transition-state theory on HSE06-D3(BJ)//r2SCAN+rVV10 predicts that the reaction N-H* + MoO2Cl2 → N-MoO2Cl* + HCl at a full inhibitor layer of methanesulfonic acid (bound by MeSO3H + NH2* → CH3SO3* + NH3; 3.4 per nm²), less one molecule per cell, on amorphous Si3N4 with 4.3 NH2 and 4.3 NH per 100 Å² of surface (lateral cell area 1.16 nm², under 10 Pa of gas) (remark: not checked against measurements; its edge-sharing tetrahedra may be unusually reactive; one patch of a glass that a learned potential made; the slab has a lower form; with estimated vibrations) has a log10 of the net rate per site in s⁻¹, ignoring competing reactions (250 °C) of -3.9, a log10 of the net rate per site in s⁻¹, ignoring competing reactions (400 °C) of -3.3 and a log10 of the net rate per site in s⁻¹, ignoring competing reactions (550 °C) of -2.9.
DFT (r2SCAN) gives interstitial B at the metastable form of the coincidence interface of RuAl(110) with O-terminated α-quartz SiO2(0001) (one impurity atom per 1.26 nm², near-coincidence match of 10:6 surface cells, in-plane rotation 0°, misfit accommodated by straining SiO2 1.1% and -1%) (remark: not checked against measurements; an idealized interface, with no sites tried inside the SiO2; the partner has distorted; the clean interface may be only metastable; may not be fully relaxed; the host has moments that may be an artifact; the interface was relaxed in a higher electronic state; the conductor would break within itself first; the fracture surfaces are metastable; the bare oxygen-rich face may have a lower form) a free-surface segregation energy from an interstitial site in bulk RuAl (negative if bound) (solute on the RuAl fracture surface) of -1.78 eV.
r2SCAN + T-matrix and Boltzmann transport gives O on C's site in C (space group Fd-3m) (charge -2, no free-carrier scattering, 1e20 defects/cm³) (remark: this method missed its lab check on dopants that give free carriers) a lattice thermal conductivity at 200 K of 1360 W/(m K), a lattice thermal conductivity at 400 K of 513 W/(m K) and a lattice thermal conductivity at 600 K of 418 W/(m K).
a collision-limit estimate on ωB97M(2)//PBE0-D3(BJ) predicts that the gas-phase reaction CuCp(C2Me2) → CuCp + butyne (C2Me2: 2-butyne, butyne: 2-butyne) (remark: not checked against measurements) has a log10 of an upper bound on the high-pressure rate constant in s⁻¹ (200 °C) of -3.8, a log10 of an upper bound on the high-pressure rate constant in s⁻¹ (300 °C) of -0.2 and a log10 of an upper bound on the high-pressure rate constant in s⁻¹ (400 °C) of 2.4.
G0W0@r2SCAN + r2SCAN relaxation energies gives the point defect Ge_Ca in cubic CaF2 (remark: the host's gap may be too narrow; not converged with the cell's size; not checked against measurements) a transition level above valence band (+2/0) of 5.22 eV.
r2SCAN+rVV10 gives the reaction PH2(tBu) → C4H10P* + H* (by P-H scission, with the H going to the surface's O, opening one of the surface's Si-O bonds; PH2(tBu) = (tert-butyl)phosphine) on methylated amorphous SiO2 (a model of SiOCH), with 2.8 Si-CH3 and 1.4 OH per nm² (1.45 nm² cell) (remark: not checked against measurements; one patch of a glass that a learned potential made; the slab may have a lower form) a reaction energy (from the separated reactants to the adsorbed products) of 1.59 eV.
HSE06//r2SCAN+rVV10 predicts that initially bare (110)-oriented GaAs after a surface uptake of 8.9 × 10¹⁴ HF/cm² (simulation cell with a 1.35 nm² cross-section parallel to the surface) (remark: r2SCAN+rVV10 missed its lab check on level shifts) has a shift of the vacuum level from the unmodified surface (against the potential deep in the slab) of 1.07 eV.
r2SCAN+rVV10 gives a shorted capacitor of wurtzite Al0.67Sc0.33N (0001) between Pt(111) electrodes (8 cation planes thick, ordered alloy with zigzag chains of the rarer cation, fcc Pt strained to fit the film, single domain, with 1 N added for each outermost cation at its top interface) (remark: not checked against measurements; an interface reacted; such voltages were far off in lab checks, mostly with the wrong sign) a built-in voltage (top electron barrier minus bottom, at zero displacement field) of 0.06 V.
r2SCAN+rVV10 predicts that Sc-doped polar orthorhombic Hf0.5Zr0.5O2 (Pca2₁) with Sc on 12.5% of cation sites and charge-compensating vacancies on 3.12% of O sites (film orientation (111), -2% biaxial strain, Hf14Zr14Sc4O62 simulation cell, one quasi-random structure) (remark: not checked against measurements; the polar phase is strongly distorted) has a lattice constant a of 5.161 Å, a lattice constant b of 5.026 Å and a lattice constant c of 5.066 Å.
HSE06 + one-dimensional multiphonon theory predicts that the point defect As_O in monoclinic Ga2O3 (O site with 3 Ga ligands, mean bond length 1.91 Å, net spin moment 1 μB when the charge is 0 and 0 μB when it is -1) (remark: one charge is never the lowest (negative U); the host also self-traps holes; from an extrapolated curve; other routes probably dominate; such values missed their lab check badly, and real capture can be far faster) has a direct multiphonon capture cross-section at 300 K (hole capture at charge -1) of 2.4e-22 cm², a direct multiphonon capture cross-section at 150 K (hole capture at charge -1) of 1.8e-23 cm², a direct multiphonon capture cross-section at 450 K (hole capture at charge -1) of 4e-21 cm², a direct multiphonon capture coefficient at 300 K (hole capture at charge -1) of 1.4e-15 cm³/s and an activation energy of the capture cross-section near 300 K (hole capture at charge -1) of 0.15 eV.
optB88-vdW//r2SCAN+rVV10 predicts that the reaction Hf(NMe2)4 → C8H23HfN4* + H* (by C-H scission; Hf(NMe2)4 = tetrakis(dimethylamido)hafnium) at a full inhibitor layer of acetylacetone (enol) (bound by Hacac → C5H7O2* + ½ H2; 3.3 per nm²), less one molecule per cell, on clean Mo(110) surface (cell footprint 1.54 nm²) (remark: not checked against measurements) has a reaction energy (from the separated reactants to the adsorbed products) of -0.72 eV.
CCSD(T)//ωB97X-D3(BJ) gives gaseous LaCl3 (name: lanthanum trichloride) a vertical ionization energy of 11.32 eV.
DFT-PBEsol gives diffusion of the Al self-interstitial along the Σ5 (210)[001] symmetric tilt grain boundary in L12 Al3Sc (remark: not checked against measurements) a migration barrier (along [001]) of 0.29 eV, a migration barrier (along [1-20]) of 1.47 eV, a migration barrier in the easiest direction minus the bulk's of 0.25 eV and a migration barrier in the easiest direction minus the bulk's, plus the segregation energy of -2.68 eV.
DFT (r2SCAN) gives a free-standing 3.05 nm thick (110) film of NiSi2 (space group Fm-3m) (16 atomic layers) (remark: this method missed its lab check on elements' work functions) a work function of 4.63 eV.
r2SCAN + defect scattering theory predicts that interstitial Si in HfSi2 (space group Cmcm) (remark: not checked against measurements; another form has nearly the same energy) has a residual resistivity in the dilute limit (averaged over directions) of 53.6 μΩ cm per at.%, a residual resistivity in the dilute limit (along a) of 30.7 μΩ cm per at.%, a residual resistivity in the dilute limit (along b) of 107 μΩ cm per at.% and a residual resistivity in the dilute limit (along c) of 22.8 μΩ cm per at.%.
r2SCAN+rVV10 gives rock salt Al0.75Sc0.25N with Mg on 18.8% of the cation sites and compensating vacancies on 6.25% of the N sites (stress-free, one quasi-random Al27Sc12Mg9N45 cell) an effective coordination number of Al of 5.4, a mean bond length of Al of 2.041 Å, an effective coordination number of Sc of 5.6, a mean bond length of Sc of 2.167 Å, an effective coordination number of Mg of 5.0 and a mean bond length of Mg of 2.133 Å.
rev-vdW-DF2 gives W(NtBu)2(NMe2)2 adsorbed on bare TiN(100) (coverage 0.56 per nm², intact) (remark: the same calculation in r2SCAN+rVV10 missed its lab check) an adsorption energy (negative if bound) of -2.67 eV.
HSE06 on r2SCAN geometries predicts that an O atom (bonded to 3 In and 1 Zn at 2.06 to 2.23 Å) in amorphous In-Ga-Zn oxide (In:Ga:Zn = 5:1:6) (defect-free, quenched sample 1) (remark: such values missed their lab check; a learned potential made the glass) has a quadrupole coupling C_Q of ¹⁷O of 2.52 MHz.
B2GP-PLYP-D3(BJ)//ωB97X-D3(BJ) gives the gas-phase dissociative ionization e⁻ + MgH(iPr) → Mg(iPr) + H⁺ + 2 e⁻ (remark: not checked against measurements) a thermochemical threshold energy at 0 K of 16.35 eV.
rev-vdW-DF2 gives the Co(CH3N(CH3)CH2CHN(CH3)CH3)Cl2 adsorbate on the (Al,Co)-terminated CoAl(110) slab (remark: some starts fell apart, so it may be short-lived) a longest C-N bond length within the adsorbate of 1.48 Å, a Co-C bond length within the adsorbate of 1.92 Å, a C-C bond length within the adsorbate of 1.51 Å and a longest Co-Cl bond length within the adsorbate of 2.45 Å.
ωB97M-V//r2SCAN+rVV10 predicts that HCl adsorbed on silicon (100)-(2×1) terminated with one Cl per dimer atom (non-dissociative adsorption, θ = 0.85 nm⁻²) (remark: not checked against measurements) has an adsorption energy (negative if bound) of -0.16 eV.
HSE06 (partly with r2SCAN force constants) + T-matrix and Boltzmann transport predicts that the point defect Zr_Al in zinc-blende AlAs (space group F-43m, #216) (charge state +1, free-carrier scattering neglected, defect concentration 1 × 10²⁰ cm⁻³) (remark: the same calculation in r2SCAN missed its lab check on dopants that give free carriers) has a lattice thermal conductivity at 300 K (with only the defect's mass change) of 50.9 W/(m K).
ωB97X-D3(BJ) gives the gas-phase reaction WF6 + cyclo[CH2SiH2CH2SiH2] → W(CH2SiH2CH2SiH2F)F5 (second reactant: a molecular model of a carbosilane ring of two Si; surface modeled: a low-k organosilicate) a reaction entropy at 298 K and 1 bar of -133.0 J/(mol K) and a zero-point contribution to the reaction enthalpy of 6.8 kJ/mol.
rev-vdW-DF2 gives CH3O on Ru(0001) precovered with 1.3 ethylbenzene molecules per nm² (1.59 nm² cell, PhEt: ethylbenzene) a net Bader charge on the adsorbate of -0.51 e, a work function change on adsorption of -0.21 eV and a highest harmonic wavenumber of the adsorbate of 2982 cm-1.